a hydrogen-like model (on r2SCAN+rVV10's band mass) gives Mg at the Lu position (MgLu) in LuTe₂Tl [R3̄m, no. 166] (remark: a hydrogen-like estimate) an ionisation energy of the defect's deepest level with respect to the closer band edge of 0.01 eV and an acceptor transition level relative to the valence band maximum of 0.01 eV.